DFT results

transition-state theory on optB88-vdW//r2SCAN+rVV10 gives the reaction O-H* + InCp → O-In* + CpH (InCp = (cyclopentadienyl)indium) at a full inhibitor layer of (dimethylamino)trimethylsilane (bound by SiMe3(NMe2) + H* → SiC3H9* + C2H7N; 2.8 per nm²), less one molecule per cell, on OH-terminated amorphous SiO2 (4.1 OH nm⁻²) (1.45 nm² periodic slab, gas held at 10 Pa) (remark: not checked against measurements; one patch of a glass that a learned potential made; the slab has a lower form; with estimated vibrations) an Arrhenius activation energy for reaction from the adsorbed state (250 °C) of 0.72 eV, a log k (base 10, k in s⁻¹) for the surface reaction from the adsorbed state at 250 °C of 5.9, a log10 of the backward rate constant (s⁻¹) at 250 °C of 6.9, an Arrhenius activation energy for desorption of the gaseous product at 250 °C of 0.55 eV, a log10 k in s⁻¹ for the product desorption step at 250 °C of 10.5 and a lg of the reactive collision probability at the surface at 250 °C of -4.0.

transition-state theory on rev-vdW-DF2//r2SCAN+rVV10 gives the reaction C6H5* + H2 → C6H6 + H* at a full inhibitor layer of benzenethiol (bound by PhSH → C6H5* + S* + ½ H2; 2.0 per nm²) on bare Mo(110) (1.54 nm² cell, gas at 10 Pa) (remark: r2SCAN+rVV10 missed its lab check on layers' densities and losses; a lower path may exist; the saddle may be that of another motion) an Arrhenius activation energy for reaction from the adsorbed state (250 °C) of 0.28 eV, a log k (base 10, k in s⁻¹) for the surface reaction from the adsorbed state at 250 °C of 8.4, a log10 of the backward rate constant (s⁻¹) at 250 °C of -3.1 and a lg of the reactive collision probability at the surface at 250 °C of -5.2.

transition-state theory on r2SCAN+rVV10 gives the reaction C5H7O2* + H2 → Hacac + H* at a full inhibitor layer of acetylacetone (enol) (bound by Hacac → C5H7O2* + ½ H2; 2.7 per nm²) on pristine W(110) (1.48 nm² periodic slab, gas held at 10 Pa) (remark: this method missed its lab check on layers' densities and losses) an Arrhenius activation energy for reaction from the adsorbed state (250 °C) of 0.39 eV, a log10 of the attempt frequency for reaction from the adsorbed state in s⁻¹ at 250 °C of 10.1, a log k (base 10, k in s⁻¹) for the surface reaction from the adsorbed state at 250 °C of 6.4, a log10 of the backward rate constant (s⁻¹) at 250 °C of 8.0, an Arrhenius activation energy for desorption of the gaseous product at 250 °C of 2.54 eV and a log10 of the prefactor of desorption of the gaseous product in s⁻¹ at 250 °C of 20.6.

transition-state theory on ωB97M-V//r2SCAN+rVV10 gives the reaction OH* + FC6H4NH2 → C6H5FN* + H2O on OH-terminated amorphous HfO2 (6.7 OH nm⁻²) (1.19 nm² periodic slab, gas held at 10 Pa) (remark: r2SCAN+rVV10 missed its lab check on sticking probabilities; a lower path may exist; one patch of a glass that a learned potential made) an Arrhenius activation energy for reaction from the adsorbed state (250 °C) of 1.04 eV, a log k (base 10, k in s⁻¹) for the surface reaction from the adsorbed state at 250 °C of 3.1, a log10 of the backward rate constant (s⁻¹) at 250 °C of 12.7 and a lg of the reactive collision probability at the surface at 250 °C of -5.8.

transition-state theory on r2SCAN+rVV10 predicts that the reaction HfCp2Cl2 → Hf(C5H5)2Cl* + Cl* (HfCp2Cl2 = dichlorobis(cyclopentadienyl)hafnium) at a full inhibitor layer of bis(dimethylamino)dimethylsilane (bound by SiMe2(NMe2)2 → SiC6H17N2* + ½ H2; 1.9 per nm²), less one molecule per cell, on bare Ru(0001) (1.57 nm² cell, gas at 10 Pa) (remark: not checked against measurements; from a constrained structure, not a true saddle; with estimated vibrations) has an Arrhenius activation energy for reaction from the adsorbed state (250 °C) of 0.51 eV, a log10 of the attempt frequency for reaction from the adsorbed state in s⁻¹ at 250 °C of 13.1, a log k (base 10, k in s⁻¹) for the surface reaction from the adsorbed state at 250 °C of 8.2, a log10 of the backward rate constant (s⁻¹) at 250 °C of 8.1 and a log10(r_fwd / s⁻¹) per site at 250 °C, reverse reaction neglected of 4.1.

transition-state theory on HSE06-D3(BJ)//r2SCAN+rVV10 gives the reaction Mo(CO)6 → Mo(CO)5* + CO at a full inhibitor layer of butylamine (bound by BuNH2 → C4H11N*; 1.7 per nm²), less one molecule per cell, on amorphous Si3N4, surface groups: 4.3 NH2/nm² + 4.3 NH/nm² (1.16 nm² periodic slab, gas held at 10 Pa) (remark: not checked against measurements; its edge-sharing tetrahedra may be unusually reactive; one patch of a glass that a learned potential made; the slab has a lower form; with estimated vibrations) an Arrhenius activation energy for reaction from the adsorbed state (250 °C) of 1.20 eV, a log k (base 10, k in s⁻¹) for the surface reaction from the adsorbed state at 250 °C of 0.7, a log10 of the backward rate constant (s⁻¹) at 250 °C of 6.5 and a lg of the reactive collision probability at the surface at 250 °C of -10.1.

transition-state theory on r2SCAN+rVV10 gives the reaction Hf(NEtMe)4 → Hf(NEtMe)3* + NEtMe* (Hf(NEtMe)4 = tetrakis(ethylmethylamido)hafnium) on bare noncrystalline Al2O3 (1.11 nm² periodic slab, gas held at 10 Pa) (remark: this method missed its lab check on sticking probabilities; an unconfirmed saddle; crowded by its periodic images; includes a rearrangement of the surface; one patch of a glass that a learned potential made; with estimated vibrations) an Arrhenius activation energy for reaction from the adsorbed state (250 °C) of 1.27 eV, a log10 of the attempt frequency for reaction from the adsorbed state in s⁻¹ at 250 °C of 14.4, a log k (base 10, k in s⁻¹) for the surface reaction from the adsorbed state at 250 °C of 2.1 and a log10(r_fwd / s⁻¹) per site at 250 °C, reverse reaction neglected of 2.1.

transition-state theory on r2SCAN+rVV10 gives the reaction WF6 → WF5* + F* at a full inhibitor layer of acetylacetone (enol) (bound by Hacac → C5H7O2* + ½ H2; 3.4 per nm²) on bare TiN(100) (1.78 nm² cell, gas at 10 Pa) (remark: not checked against measurements; each molecule is taken to wait as the bound ion; its electronic state is in doubt; the adsorbed precursor is ionized, so this holds only at about one per cell; with estimated vibrations) an Arrhenius activation energy for reaction from the adsorbed state (400 °C) of 1.96 eV, a log10 of the attempt frequency for reaction from the adsorbed state in s⁻¹ at 400 °C of 10.9, a log k (base 10, k in s⁻¹) for the surface reaction from the adsorbed state at 400 °C of -3.8 and a log10(r_fwd / s⁻¹) per site at 400 °C, reverse reaction neglected of -6.6.